Simulation summary

With HSE06+D3(BJ), we obtain for an As_{Sb} center (site 1 of 3) in SbTe in P3̄m1 (1 in 24) a theoretical gap between the highest occupied and lowest unoccupied levels of 0.097 eV.

With HSE06, we obtain for AlPd₁₁Sn₄ in Amm2 (close pair) a theoretical gap between the highest occupied and lowest unoccupied levels of 0.000 eV.

With LDA, we obtain for a Mo_{Cu} center in wurtz-stannite Cu₂HgSiSe₄ (1 in 8) a theoretical gap between the highest occupied and lowest unoccupied levels of 0.000 eV.

Calculations on a Mo_{Y}⁰ center (site 1 of 2) in Y₂SiMoO₈ in C2 (24-atom cell) with DD-RSH-CAM yield a theoretical gap between the highest occupied and lowest unoccupied levels of 2.344 eV, a net spin magnetization integrated over the cell of 3 Bohr magnetons and a maximum local spin moment of 2.537 Bohr magnetons.

With LDA, we obtain for Sb₂AsS₂ in C2/m a theoretical gap between the highest occupied and lowest unoccupied levels of 0.000 eV.

Calculations on an In_{Sb}⁰ center (next to 2 Ga and 2 In) in InGaAsSb in Cm (36-atom cell) with HSE06 yield a theoretical gap between the highest occupied and lowest unoccupied levels of 0.149 eV.

With SOGGA, we obtain for a Co_{Zn} center in chalcopyrite zinc tin diphosphide in I4̄2d (25% Co) a theoretical gap between the highest occupied and lowest unoccupied levels of 0.000 eV.

Calculations on a Sb_{Se} center (next to 3 Zr) in ZrSn₃S₆Se₂ in P3m1 (1 in 6) with rVV10 (remark: doubtful: the moment doesn't fit the electron count, so bands are partly filled on this k-mesh) yield a theoretical gap between the highest occupied and lowest unoccupied levels of 0.000 eV.

Calculations on a Ge_{Be}⁰ center in BeHgGeSe₄ in I4̄ (35-atom cell) with HSE06 yield a theoretical gap between the highest occupied and lowest unoccupied levels of 0.884 eV.

Calculations on a Ru_{Mo} center in scheelite-type calcium molybdenum oxide (1 in 4) with HSE06 yield a theoretical gap between the highest occupied and lowest unoccupied levels of 2.392 eV, a net spin magnetization integrated over the cell of 2 Bohr magnetons and a maximum local spin moment of 1.160 Bohr magnetons.

Calculations on a W_{Ag} center in silver tetracyanoborate in P4̄3m (1 in 4) with DD-RSH-CAM (remark: doubtful: the result may have an error that comes from the set-up or the analysis) yield a theoretical gap between the highest occupied and lowest unoccupied levels of 0.000 eV.

Calculations on a Si_{P} center in Fr₄ZnP₂ in R3̄m (1 in 8) with optB86b-vdW yield a theoretical gap between the highest occupied and lowest unoccupied levels of 0.000 eV.

Calculations on a Cd_{Cu} center in SrCuBi in P6₃/mmc (1 in 8) with vdW-DF2 yield a theoretical gap between the highest occupied and lowest unoccupied levels of 0.000 eV.

With WC, we obtain for Sb substituting for Se in LiInSe2 in I41/amd (1 in 16) a theoretical gap between the highest occupied and lowest unoccupied levels of 0.000 eV.

With HSE06, we obtain for Ce substituting for La (site 2 of 2) in NaLa2NbO6 in R3 (1 in 6) a theoretical gap between the highest occupied and lowest unoccupied levels of 3.407 eV, a net spin magnetization integrated over the cell of 1 Bohr magnetons and a maximum local spin moment of 0.942 Bohr magnetons.

With ωB97X, we obtain for TiVO₄ in Pmc2₁ a theoretical gap between the highest occupied and lowest unoccupied levels of 7.585 eV and a maximum local spin moment of 1.002 Bohr magnetons.

With r2SCAN+rVV10, we obtain for Fe substituting for Ge in ZrGeO4 in I41/a (1 in 8) a theoretical gap between the highest occupied and lowest unoccupied levels of 1.136 eV.

Calculations on a S_{Sb} center (site 1 of 2) in Ga₇As₅Sb₂ in Cm (1 in 6) with HSE06 yield a theoretical gap between the highest occupied and lowest unoccupied levels of 0.000 eV.

With RS-DDH, we obtain for an Al_{As}⁰ center (site 4 of 4) in GaAl₃As₄ in P3m1 (32-atom cell) a theoretical gap between the highest occupied and lowest unoccupied levels of 0.000 eV.

Calculations on Pb substituting for Te in hexagonal GaTe in P63/mmc (1 in 16) with LDA yield a theoretical gap between the highest occupied and lowest unoccupied levels of 0.000 eV.

With r2SCAN+rVV10, we obtain for a V_{Si}⁰ center (site 8 of 11) in Ge₅Si₁₁ in Cm (32-atom cell) a theoretical gap between the highest occupied and lowest unoccupied levels of 0.000 eV.

Calculations on Pt substituting for Hg in stannite Cu2HgSiTe4 in I-42m (1 in 4) with r²SCAN yield a theoretical gap between the highest occupied and lowest unoccupied levels of 0.000 eV.

Calculations on Ag substituting for Al in ScAlO3 perovskite in Pnma (1 in 8) with DSH yield a theoretical gap between the highest occupied and lowest unoccupied levels of 3.917 eV, a net spin magnetization integrated over the cell of 2 Bohr magnetons and a maximum local spin moment of 0.813 Bohr magnetons.

Calculations on Se substituting for S (3-fold site) in Sb2STe2 in Cm (1 in 6) with EV93 yield a theoretical gap between the highest occupied and lowest unoccupied levels of 0.087 eV.